Calculated properties

(Ca, Hf)-codoped w-AlN with Ca on 8.33% and Hf on 8.33% of cation sites, (0001) film, -3% epitaxial strain, one Al₄₀Ca₄Hf₄N₄₈ SQS supercell | PBEsol (remark: not checked against measurements) | static dielectric constant in the c-plane, strain-clamped: 9.01 | clamped static relative permittivity along the c axis: 10.98
a free-standing (001) film of 6 cation layers cut from monoclinic (P21/c) HfO2, with 1 × (O replaced by NH) on each face per 26 Å² cell | r2SCAN+rVV10 (remark: not checked against measurements; sensitive to the arrangement of H) | absolute difference in E_vac between the top and bottom surfaces: 0.00 eV | ionization energy shift with respect to the bare film (referenced to the bulk band edge, average of both faces): -1.02 eV
RuOF(ads) on Ru(0001) | rev-vdW-DF2 | adsorption-induced change in zero-point energy: 0.04 eV | Bader charge on the adsorbate (net): -0.54 e | ΔΦ_ads at an area of 1.02 nm² per adsorbate: 0.39 eV | highest adsorbate normal-mode frequency (harmonic approximation): 654 cm^-1
amorphous In-Ga-Zn-O (In:Ga:Zn = 3:1:2), O atom (bonded to 2 In and 1 Ga; 2.43 Å from the defect) at an O vacancy holding one H (charge -1; as H on metal; the missing O was bonded to 2 In, 1 Ga and 1 Zn; nearest metals Zn at 1.9 Å, Ga at 2.0 Å, In at 2.1 Å, In at 2.4 Å and Ga at 3.4 Å) | r2SCAN (remark: such values missed their lab check; a learned potential made the glass; it may ionize in a larger cell; metals trap two of the electrons, and in HSE06 such forms are almost never as stable as charge +1) | C_Q (e²qQ/h) of ¹⁷O: 5.19 MHz | η (EFG): 0.27
gaseous ZrCl2(OiPr), name: dichloro(isopropoxo)zirconium | ωB97M-V without VV10//ωB97X-D3(BJ) (remark: not checked against measurements) | static electronic polarizability (α_xx + α_yy + α_zz)/3: 17.4 Å^3
gold (Au) (Fm-3m, #225), pure shear stress on the (110) plane in the [1-10] direction | r2SCAN | shear modulus G at small strain: 10 GPa
a-InZnO (In:Zn = 5:1), O atom (neighbours Zn at 1.88 Å (which has 4 O), Zn at 1.97 Å (4 O), In at 2.06 Å (4 O); H at 2.29 Å; 2.29 Å from the defect) with the most spin in its sphere at interstitial H (charge 0; as H on metal; nearest metals Zn at 1.7 Å, In at 2.1 Å, In at 3.0 Å, In at 3.1 Å and In at 3.2 Å) | r2SCAN (remark: a learned potential made the glass; the structure isn't a minimum in HSE06; this form is never the stable one in HSE06) | s-projected atomic spin population (PAW sphere): 0.006 electrons | α minus β p-electron population in the atom's PAW sphere: 0.270 electrons
gas-phase ion-pair dissociation e⁻ + SiH₂FI → SiH₂F⁺ + I⁻ + e⁻ | r2SCAN-D4//ωB97X-D3(BJ) (remark: not checked against measurements) | thermodynamic energy threshold E_thr at 0 K: 8.47 eV
cyclo[C(CH3)(SiH2)CHCHCHCH] adsorbed on Sc/Si-terminated ScSi(010) (axes c < a < b) | rev-vdW-DF2 (remark: the program warned about an electronic state) | shortest interfacial Si–Sc bond, adsorbate Si to surface Sc: 2.79 Å | shortest interfacial H–Sc bond, adsorbate H to surface Sc: 2.08 Å | shortest interfacial C–Sc bond, adsorbate C to surface Sc: 2.61 Å | max. C-C bond length (adsorbate): 1.56 Å | r(C–Si) within the adsorbate: 1.99 Å | length of the longest Si-H bond within the adsorbed species: 1.57 Å
breaking of the Si–O bond by aqueous H₃PO₄ in a Si(NH₂)₂(OH)-OSiH₃ cluster representing silicon oxynitride, microsolvated by 3 extra waters, 1 mol/L etchant, associative route | ωB97M-V/C-PCM//B3LYP-D4 (remark: this method missed its lab check) | G_rel of the 3rd intermediate (adduct, T = 25 °C, zero at isolated reactants): -40.3 kJ/mol | ΔG for forming the fourth intermediate, an adduct, from the isolated reactants at 25 °C: 5.8 kJ/mol | ΔG(TS5, Si-O breaking) at 25 °C relative to separated reactants: 20.0 kJ/mol | Gibbs free energy of the product complex relative to the separated reactants at 25 °C: 7.1 kJ/mol
amorphous HfO₂/monolayer WS₂ stack, O atom (bonded to 3 Hf at 2.15 to 2.31 Å; 0.0 Å from the defect's centre; 2.0 Å into the amorphous HfO2 from the interface) at an O dangling bond (backed by three Hf) (charge -1; 2.0 Å into the amorphous HfO2 from the interface) in a stack | r2SCAN ΔSCF on HSE06+D3(BJ) geometries (remark: atoms' shifts narrowly missed their lab check; one small model of the interface) | E_B(O 1s, with defect) − E_B(O 1s, same atom without defect): -2.51 eV
Al(N(CH3)2)3 adsorbed on Al-terminated θ-CuAl2(001) | r2SCAN+rVV10//rev-vdW-DF2 (remark: the same calculation in rev-vdW-DF2 missed its lab check on binding energies) | adsorption free energy in the harmonic approximation at 200 °C and 10 Pa: -1.40 eV | adsorption free energy in the harmonic approximation at 300 °C and 10 Pa: -1.09 eV | adsorption free energy in the harmonic approximation at 400 °C and 10 Pa: -0.79 eV
dissociative electron capture by gaseous MoCl₂(OH) to form the MoCl₂⁻ anion and neutral OH | ωB97M-V//ωB97X-D3(BJ) (remark: not checked against measurements) | thermodynamic energy threshold E_thr at 0 K: 1.90 eV
adsorbed CF₃ on clean NiAl(110), coverage 1.08 per nm², reacted: split into CF2 (on Ni) and F (on Al), 1 C-F bond opened | r2SCAN+rVV10 (remark: this method missed its lab check; other products may be lower) | reactive adsorption energy relative to the gas-phase molecule (negative = exothermic): -2.53 eV
surface reaction CH₂CHCH* → CHCHCH* + H* on the Si-terminated MnP-type RhSi(011) surface (axes b < a < c) | RPBE//rev-vdW-DF2 (remark: not checked against measurements) | reaction energy with each species adsorbed separately: 0.24 eV
amorphous In-Ga-Zn-O (In:Ga:Zn = 2:1:2), In atom (bonded to 5 O; 2.50 Å from the defect) at interstitial H (charge +1; as a hydroxyl; nearest metals Zn at 2.4 Å, In at 2.5 Å, Ga at 2.5 Å, Ga at 2.5 Å and Zn at 2.6 Å) | HSE06 on r2SCAN geometries (remark: such values missed their lab check, which had only other elements; a learned potential made the glass) | C_Q (e²qQ/h) of ¹¹⁵In: 357 MHz
gas-phase reaction SbEt → Sb + Et | ωB97M-V//PBE0-D3(BJ) | bond dissociation enthalpy, ΔH_298: 191.4 kJ/mol | reaction free energy at 298 K and 1 bar: 153 kJ/mol | reaction free energy at 500 K and 1 bar: 127 kJ/mol | reaction free energy at 700 K and 1 bar: 101 kJ/mol
NH3 adsorbed on hydroxylated α-Al2O3(0001), with 5.1 terminal OH and 5.1 bridging OH per nm², coverage 0.73 per nm², reacted: NH4 (with H from the surface, unbound) | ωB97M-V//r2SCAN+rVV10 (remark: not checked against measurements; other products may be lower) | reactive adsorption energy relative to the gas-phase molecule (negative = exothermic): -1.80 eV
tungsten (W) (Im-3m, #229), free-standing [110] nanowire (d = 0.6 nm), periodic cell of 8 atoms, current parallel to the wire, at 300 K | RPBE on rescaled r2SCAN geometries (remark: not checked against measurements) | ballistic conductance: 3.83 G₀ | ballistic conductance normalised to cross-sectional area: 1.03 ×10¹⁵ S/m² | area-normalized ballistic conductance relative to bulk: 1.25 | ratio of electrical conductivity to that of the bulk for a common constant relaxation time: 0.379 | percentage of ballistic conductance carried by majority-spin electrons: 60 %
ScRuSi (Pnma), r2SCAN structure, axes b < a < c | r2SCAN + SOC + Boltzmann transport with a constant mean free path (remark: not checked against measurements) | orbital contribution to the transverse MR ratio (3-axis avg., B·λ = 100 T·nm): 1.7 % | orbital contribution to the transverse MR ratio (3-axis avg., B·λ = 1000 T·nm): 48 % | orbital Δρ_∥/ρ_0 averaged over three axes at Bℓ = 100 T·nm: 0.64 % | orbital Δρ_∥/ρ_0 averaged over three axes at Bℓ = 1000 T·nm: 16 %
breakdown of COOH already adsorbed on Al/Sc-terminated Al₃Sc(111) into CO* and OH* | RPBE//rev-vdW-DF2 (remark: not checked against measurements) | reaction energy with each species adsorbed separately: -1.15 eV
a-InGaZnO₄ cooled at a rate of 3 × 10¹² K/s, O atom (bonded to 1 In, 1 Ga and 2 Zn at 1.93 to 2.26 Å), non-defective cell, melt-quench realization 2 | r2SCAN with semicore states (remark: such values missed their lab check; a learned potential made the glass) | C_Q (e²qQ/h) of ¹⁷O: 1.67 MHz
pristine Cu(111), inhibitor layer of diethyl sulfide (bound by Et2S → C4H9S* + ½ H2), in-plane cell area 1.48 nm² | rev-vdW-DF2//r2SCAN+rVV10 (remark: r2SCAN+rVV10 missed its lab check on layers' densities and losses) | reaction energy per molecule for raising the grafting density from 0 to 0.7 nm⁻²: -0.05 eV | reaction energy per molecule for raising the grafting density from 0.7 to 1.3 nm⁻²: -0.08 eV | reaction energy per molecule for raising the grafting density from 1.3 to 2 nm⁻²: 0.00 eV
breakdown of CH₃CCHCCH₂ already adsorbed on Al/Rh-terminated RhAl(110) into CH₃CCH* and CH₂C* | harmonic transition-state theory on r2SCAN+rVV10//rev-vdW-DF2 (remark: the same calculation in rev-vdW-DF2 missed its lab check on barriers; the barrier may be too low, as DFT didn't follow the whole path) | 200 °C forward rate constant, log10(k/s⁻¹): -0.1 | 300 °C forward rate constant, log10(k/s⁻¹): 2.3 | 400 °C forward rate constant, log10(k/s⁻¹): 4.0 | base-10 logarithm of the per-site reverse rate constant in s⁻¹ at 300 °C and unit coverages: 2.9
amorphous Si₂N₂O with surface coverages of 1.7 nm⁻² for NH₂, 3.4 nm⁻² for OH and 3.4 nm⁻² for NH, reaction N-H* + HfCp(NMe2)3 → N-Hf(C5H5)(NMe2)2* + HNMe2 (HfCp(NMe2)3 = (cyclopentadienyl)tris(dimethylamido)hafnium), in-plane cell area 1.18 nm² | r2SCAN+rVV10 (remark: its edge-sharing tetrahedra may be unusually reactive; one patch of a glass that a learned potential made; the slab has a lower form) | length of the new Hf-N bond in the product: 2.07 Å
gaseous Hf(vinyl)4⁺, doublet, rearranged, cation of: tetravinylhafnium | ωB97X-D3(BJ) | shortest Hf–C distance: 2.140 Å
zinc-blende SiGe (F-43m), Pt on Si's site, an ordered alloy, net spin 2 μB at charge 0 and 1 μB at charge -1 | DD-r2SCAN (remark: the same atoms are lower as another defect; the spin is unsure; other motions may carry the capture; the carrier changes its orbital on the way; such barriers missed their lab check, and real ones can be far lower) | electron capture barrier from Marcus theory (initial charge state 0): 0.16 eV
bond breaking in a free AgCl molecule to give neutral Ag and Cl atoms | CCSD(T)//ωB97X-D3(BJ) (remark: not checked against measurements) | BDE at 0 K: 3.13 eV
gaseous GeH3I, name: iodogermane | r2SCAN-D4//ωB97X-D3(BJ) (remark: this method's mean absolute error is over its lab check's limit) | vertical ionization potential: 9.48 eV
an O vacancy with added 2 H near the interface of amorphous HfO2 on amorphous In3GaZn2O8, 0.1 Å into the amorphous HfO2 from interface 1 | HSE06 (remark: one site in one model; a lower structure may be missing; the passivant doesn't stay bonded at the defect; a nearby site is lower; a lower state of another sort isn't counted; not checked against measurements) | E_bind(2 H) referenced to free atoms, positive for binding, at E_F = E_V of a-In₃GaZn₂O₈: 9.57 eV | E_bind(2 H) referenced to free atoms, positive for binding, at E_F = midgap of a-In₃GaZn₂O₈: 7.31 eV | −ΔE for the capture of 2 free H atoms, E_F at the CBM of a-In₃GaZn₂O₈: 5.05 eV
cyclo[C(CH₂CH₃)(O)CHCHCHCH](ads) on Co(0001) | optB88-vdW//rev-vdW-DF2 (remark: the same calculation in rev-vdW-DF2 missed its lab check) | E_f [CH₄(g)/H₂O(g)/H₂(g) reference]: 6.05 eV
gas-phase ion-pair dissociation e⁻ + BCl₃(PH₃) → BCl₂(PH₃)⁺ + Cl⁻ + e⁻ | ωB97M-V//ωB97X-D3(BJ) (remark: not checked against measurements) | thermodynamic energy threshold E_thr at 0 K: 7.00 eV